DFT results

When a (100) slab of AlFe2 (space group I4/mmm) (7.2 Å film) is calculated with r2SCAN+rVV10, the DOS near EF (about ±0.2 eV) is 0.456 states/eV per atom, the degree of spin polarisation around EF is -22.50 % and the maximum spin magnetic moment on a single atom is 2.958 μ_B.

We ran HSE12s on a neutral v_Mg center (site 1 of 3) in Cd3Mg3Se4Te2 (space group P1) (24-atom cell) (remark: doubtful) and found that its net spin magnetization integrated over the cell is 2 μ_B.

When CdHg3S2SeTe (space group Amm2) is calculated with Stillinger-Weber (force field), the isotropic aggregate VS is 1.712 km s⁻¹ and the Debye temperature ΘD from the average sound velocity is 188.5 K.

When Ag3Al2F10Tl (space group Pmm2) is calculated with vdW-DF3-opt1, the atomic volume is 15.0 Å³/atom.